Crystal  Case  Theory  ⁶⁹Ga nuclear quadrupole coupling eQV_zz/h [MHz]  ∫(ρ↑ − ρ↓) dV over the atom's Voronoi cell [electrons]
monoclinic gallium(III) oxide  substitutional Tc impurity at the Ga site, charge +1, spin 3/2, on the Ga site with 6 O at a mean 2.00 Å, about Cs symmetry, nucleus: Ga with 4 O at 1.82 to 1.89 Å, 3.45 Å from the atom with the most spin, mean of 2 alike  PBEsol on HSE06 geometries  20.0  0.004